hybrid DFT (HSE06) predicts that a Si dangling bond (backed by three Si, a model of the Pb1 centre) near the interface of nitrided SiO₂ layer on Si(001) (Si side of interface 2, d = 0.6 Å) (remark: one site in one model; this method failed its lab check) has an energy of the 0/-1 charge transition level above the valence-band maximum of silicon of 0.88 eV, a (0/-1) charge transition level below the CBM of Si of 0.24 eV, a (0/-1) charge transition level above the VBM of amorphous SiO₂ of 4.65 eV and a separation between the amorphous SiO₂ conduction-band edge and the 0/-1 trap level, EC − Et of 2.82 eV.